Simulation summary

Within HSE06, substitutional Fe on the Si site in 4H-carborundum [P6$_{3}$mc, no. 186] (4H polytype, charge -2, spin 2, on the hexagonal site of Si, about Cs symmetry, nucleus: C with 3 Si at 1.82 Å and 1 Fe at 2.04 Å, 2.04 Å from the atom with the most spin, mean of 2 alike) (remark: sensitive to the k-mesh) is found to have an isotropic HFCC for ¹³C of -3.50 MHz, a b(¹³C) (where A∥ = a + 2b) of 1.47 MHz, an atomic spin population (Voronoi partitioning) of 0.042 electrons, a net s-electron spin within the atom's projector augmented-wave sphere of -0.002 electrons and a p-orbital spin population in the atom's PAW sphere of 0.005 electrons.